First-principles data

Crystal  System  Method  Remark  Gain ΔNs in sphere-integrated s-state occupation, referenced to the same atom in the defect-free system
amorphous Ga-Zn oxide (Ga:Zn = 1:1)  Ga atom (with a share of the trapped electrons; neighbours O at 1.85, 1.86 and 2.13 Å; nearest metal Ga at 2.41 Å; 2.76 Å from the defect) at interstitial H (charge -1; as a hydroxyl; nearest metals Zn at 2.2 Å, Zn at 2.5 Å, Ga at 2.7 Å, Ga at 2.8 Å and Ga at 3.0 Å)  r2SCAN meta-GGA  a learned potential made the glass; metals trap two of the electrons  0.09